DFT results

LDA gives a Hg_{Al} center in CNAS (Ca3Al3Si2NbO14) (on 1 of 6 sublattice sites) (remark: doubtful: it includes the strain energy of another functional's geometry) a ΔE_sub of 9.35 eV.

r2SCAN predicts that a Si_{Al} center in Zr2InAl [I4/mmm] (on 1 of 8 sublattice sites) has a ΔE_sub of 0.15 eV.

MACE-MPA-0 (machine-learned potential) predicts that a P_{S} center in Y8CTe3S3 [R-3m] (on 1 of 6 sublattice sites) has a ΔE_sub of 0.55 eV.

PET-OMAD-S (machine-learned potential) predicts that a Ga_{Pd} center in Cs2PdTe2 [Pbam] (on 1 of 8 sublattice sites) has a ΔE_sub of 0.68 eV.

PET-OMat-S+D3(BJ) (machine-learned potential) predicts that Bi substituting for Sn (site 3 of 3) in Sn4S4Se3Te [Cm] (1 in 8) has a ΔE_sub of 0.75 eV.

r2SCAN predicts that a Sr_{K} center (10-fold site) in K3PdH5 [P4/mbm] (on 1 of 12 sublattice sites) has a ΔE_sub of 0.21 eV.

PBEsol gives a Hg_{Ga} center (site 2 of 2) in β-Ga2Se3 [Cc] (on 1 of 20 sublattice sites) (remark: doubtful) a ΔE_sub of 1.56 eV.

AM05 predicts that a Ni_{Fe} center in Sc3FeSi3 [C2/m] (on 1 of 6 sublattice sites) (remark: doubtful: it includes the strain energy of another functional's geometry) has a ΔE_sub of -0.40 eV.

r2SCAN gives Se substituting for O (next to 2 Ir) in Y2Ir2O7 [Fd-3m] (1 in 28) a ΔE_sub of 4.67 eV.

HSE06 predicts that a vanadium dopant on a Ga site in hexagonal InGaO3 [P6_3/mmc] (on 1 of 6 sublattice sites) (remark: doubtful: it includes the strain energy of another functional's geometry) has a ΔE_sub of -1.56 eV.

r2SCAN predicts that a Na_{Hg} center in CuHg2GaSe4 [I-42m] (on 1 of 8 sublattice sites) has a ΔE_sub of -1.12 eV.

PBEsol predicts that a Zn_{Al} center in NiAl2O4 spinel (on 1 of 16 sublattice sites) has a ΔE_sub of 4.27 eV.

r2SCAN gives a Te_{Se} center (site 1 of 3) in Sc6SbSe5 [C2/m] (on 1 of 20 sublattice sites) a ΔE_sub of 1.23 eV.

r²SCAN+SOC gives a Pb_{Ge} center in Ti2Ge [I4/mmm] (on 1 of 10 sublattice sites) a ΔE_sub of 1.78 eV.

PBEsol predicts that a Cu_{Ta} center in A15 Ta3Sn (on 1 of 24 sublattice sites) has a ΔE_sub of 0.71 eV.

MACE-MPA-0 (machine-learned potential) predicts that an Al_{Ga} center (14-fold site) in YRuGa3 [Pm-3m] (on 1 of 18 sublattice sites) has a ΔE_sub of 0.11 eV.

HSE06 gives a Mn_{Pt} center in HfPtSi [Pnma] (on 1 of 8 sublattice sites) (remark: doubtful: the cell isn't fully relaxed) a ΔE_sub of 2.00 eV.

r2SCAN predicts that an In_{Al} center (site 1 of 3) in Ni4AuAl3 [P4/mmm] (on 1 of 12 sublattice sites) has a ΔE_sub of 1.79 eV.

r2SCAN predicts that Zr substituting for Sc (site 2 of 5) in Sc12FeAl3 [P4/mmm] (1 in 24) (remark: doubtful: the cell isn't fully relaxed) has a ΔE_sub of 0.06 eV.

r²SCAN+SOC predicts that Zn substituting for Sn (site 1 of 2) in Au4Ag5InSn2 [P3m1] (1 in 8) (remark: doubtful: it includes the strain energy of another functional's geometry) has a ΔE_sub of -0.78 eV.

MACE-MPA-0 (machine-learned potential) predicts that a Cu_{Au} center in Pt3Au [Pm-3m] (on 1 of 8 sublattice sites) has a ΔE_sub of -0.60 eV.

HSE06 predicts that a Ga_{Zn} center in ZnIn2SiO6 [R-3] (on 1 of 4 sublattice sites) (remark: doubtful: it includes the strain energy of another functional's geometry) has a ΔE_sub of 0.99 eV.

HSE06 gives a Sr_{Ba} center in Ba2Mg17 [R-3m] (on 1 of 4 sublattice sites) a ΔE_sub of 0.24 eV.

optB86b-vdW predicts that a Lu_{Mg} center in AlB2-type MgB2 (on 1 of 24 sublattice sites) (remark: doubtful: it includes the strain energy of another functional's geometry) has a ΔE_sub of -1.54 eV.